Q: What does r²SCAN+U give for a (-111)-oriented triclinic Li2MnW2O8 surface (space group P-1)?
A: The adsorption energy of H2O on a metal or metalloid ion is -0.91 eV, the adsorption energy of CO on a metal or metalloid ion is -0.32 eV and the adsorption energy of CO on a metal or metalloid ion less that of H2O is 0.59 eV.

Task: estimate the r²SCAN+U result for the (010) surface of NaV4O8 (space group Cm).
Answer: adsorption energy of H2O on a metal or metalloid ion -1.07 eV, adsorption energy of CO on a metal or metalloid ion -0.30 eV and adsorption energy of CO on a metal or metalloid ion less that of H2O 0.77 eV